Na2TcI8 in C2/m by r2SCAN+rVV10 shifted to the HSE06 gap => RI at 589 nm (along b) 2.40, n(589 nm) at 55° from c 2.53, refractive index at 589 nm in a direction 20° from the a axis 3.92
trigonal Au3CsS2 in P-3m1, No. 164 by r2SCAN shifted to the HSE06 gap + SOC => ordinary refractive index at 589 nm 2.82, refractive index for 589 nm light polarised parallel to the c-axis 2.43
trigonal CdLi2O2 in P-3m1, No. 164 by r2SCAN shifted to the HSE06 gap => ordinary refractive index at 589 nm 1.93, refractive index for 589 nm light polarised parallel to the c-axis 1.96
triclinic Al2FeSe3S in P1, No. 1 by r2SCAN shifted to the HSE06 gap => n(589 nm) at 36° from c 2.23, n(589 nm) at 58° from c 2.24, refractive index at 589 nm in a direction 31° from the a axis 2.25
trigonal Mo2CrTlO8 in P-3m1, No. 164 by r2SCAN+U shifted to the HSE06 gap => ordinary refractive index at 589 nm 2.06, refractive index for 589 nm light polarised parallel to the c-axis 2.05
rhombohedral Yb2C3N6 in R-3c, No. 167 by r2SCAN shifted to the HSE06 gap => ordinary refractive index at 589 nm 1.83, refractive index for 589 nm light polarised parallel to the c-axis 2.46
triclinic C15H11NO2S6 in P-1, No. 2 by r2SCAN+rVV10 shifted to the HSE06 gap => refractive index at 589 nm in a direction 52° from the a axis 1.80, refractive index at 589 nm in a direction 41° from the a axis 2.07, n(589 nm) at 29° from c 2.30
Co3VSe4 in R3m by r2SCAN shifted to the HSE06 gap => ordinary refractive index at 589 nm 3.94, refractive index for 589 nm light polarised parallel to the c-axis 3.48
monoclinic BeNa2RbF6 in C2/c, No. 15 by r2SCAN shifted to the HSE06 gap => refractive index at 589 nm in a direction 31° from the a axis 1.28, RI at 589 nm (along b) 1.28, n(589 nm) at 57° from c 1.43
monoclinic Cr2Sc2O7 in C2/m, No. 12 by r2SCAN+U shifted to the HSE06 gap => n(589 nm) at 27° from c 2.09, real part of the refractive index at 589 nm with the electric field 12° off the b axis 2.13, refractive index at 589 nm in a direction 15° from the a axis 2.25
BaAg2Se2 in I41/amd by r2SCAN+rVV10 shifted to the HSE06 gap => ordinary refractive index at 589 nm 2.56, refractive index for 589 nm light polarised parallel to the c-axis 2.65
monoclinic C11H17NO5 in P21, No. 4 by r2SCAN+rVV10 shifted to the HSE06 gap => refractive index at 589 nm in a direction 40° from the a axis 1.55, n(589 nm) at 26° from c 1.58, RI at 589 nm (along b) 1.59
LaScO2S in P4mm by r2SCAN shifted to the HSE06 gap => ordinary refractive index at 589 nm 2.17, refractive index for 589 nm light polarised parallel to the c-axis 2.18
CsAtCl6 in R-3m by r2SCAN+rVV10 shifted to the HSE06 gap => ordinary refractive index at 589 nm 2.22, refractive index for 589 nm light polarised parallel to the c-axis 2.31
orthorhombic RhSmO3 in Pnma, No. 62 by r2SCAN shifted to the HSE06 gap => refractive index n along [100] at λ = 589 nm 2.97, RI at 589 nm (along b) 2.79, refractive index for 589 nm light polarised parallel to the c-axis 2.87
rhombohedral Tl3LaB4O12 in R32, No. 155 by r2SCAN shifted to the HSE06 gap => ordinary refractive index at 589 nm 2.00, refractive index for 589 nm light polarised parallel to the c-axis 1.88
Y2Te3 in Fddd by r2SCAN+rVV10 shifted to the HSE06 gap => refractive index n along [100] at λ = 589 nm 3.63, RI at 589 nm (along b) 3.56, refractive index for 589 nm light polarised parallel to the c-axis 3.57
Re2SeS3 in P-1 by r2SCAN+rVV10 shifted to the HSE06 gap => refractive index at 589 nm nearly normal to the ab plane 3.09, real part of the refractive index at 589 nm with the electric field 31° off the b axis 4.30, refractive index at 589 nm in a direction 3° from the a axis 4.68
monoclinic PuFeCsCl6 in C2, No. 5 by r2SCAN+U+rVV10 shifted to the HSE06 gap => n(589 nm) at 3° from c 1.62, RI at 589 nm (along b) 1.65, RI at 589 nm (almost normal to the bc plane) 1.65
rhombohedral In2Zn2S5 in R3m, No. 160 by r2SCAN+rVV10 shifted to the HSE06 gap => ordinary refractive index at 589 nm 2.76, refractive index for 589 nm light polarised parallel to the c-axis 3.00
hexagonal Fe12BaO19 in P63/mmc, No. 194 by r2SCAN+U shifted to the HSE06 gap => ordinary refractive index at 589 nm 2.44, refractive index for 589 nm light polarised parallel to the c-axis 2.34
CaIn2Te4 in Cccm by r2SCAN+rVV10 shifted to the HSE06 gap => refractive index n along [100] at λ = 589 nm 3.99, RI at 589 nm (along b) 3.52, refractive index for 589 nm light polarised parallel to the c-axis 3.41
Na2CeCl6 in R-3 by r2SCAN+rVV10 shifted to the HSE06 gap => ordinary refractive index at 589 nm 1.85, refractive index for 589 nm light polarised parallel to the c-axis 1.80
monoclinic Rb3NpP2O8 in C2/m, No. 12 by r2SCAN shifted to the HSE06 gap => n(589 nm) at 7° from c 1.64, RI at 589 nm (almost normal to the bc plane) 1.66, RI at 589 nm (along b) 1.67
orthorhombic VSrTlO4 in P212121, No. 19 by r2SCAN shifted to the HSE06 gap => refractive index n along [100] at λ = 589 nm 2.17, RI at 589 nm (along b) 2.18, refractive index for 589 nm light polarised parallel to the c-axis 2.16
tetragonal In2Sr2BaO6 in I4mm, No. 107 by r2SCAN shifted to the HSE06 gap => ordinary refractive index at 589 nm 2.02, refractive index for 589 nm light polarised parallel to the c-axis 1.98
K4Ac3PuO8 in R-3m by r2SCAN shifted to the HSE06 gap => ordinary refractive index at 589 nm 1.94, refractive index for 589 nm light polarised parallel to the c-axis 1.82
orthorhombic MnSr3N3 in Cmcm, No. 63 by r2SCAN shifted to the HSE06 gap => refractive index n along [100] at λ = 589 nm 2.72, RI at 589 nm (along b) 2.82, refractive index for 589 nm light polarised parallel to the c-axis 2.96
monoclinic Ga2ZnTe2Se2 in C2, No. 5 by r2SCAN+rVV10 shifted to the HSE06 gap => RI at 589 nm (along b) 3.14, refractive index at 589 nm nearly normal to the ab plane 3.15, refractive index at 589 nm in a direction 7° from the a axis 3.26
orthorhombic KVO5P in P212121, No. 19 by r2SCAN+U shifted to the HSE06 gap => refractive index n along [100] at λ = 589 nm 1.59, RI at 589 nm (along b) 1.69, refractive index for 589 nm light polarised parallel to the c-axis 1.75
SrNdAuTe3 in Cmcm by r2SCAN+rVV10 shifted to the HSE06 gap => refractive index n along [100] at λ = 589 nm 3.53, RI at 589 nm (along b) 3.55, refractive index for 589 nm light polarised parallel to the c-axis 3.60
C7H5BF2O3 in P21/c by r2SCAN+rVV10 shifted to the HSE06 gap => refractive index at 589 nm in a direction 32° from the a axis 1.48, n(589 nm) at 34° from c 1.90, RI at 589 nm (along b) 2.05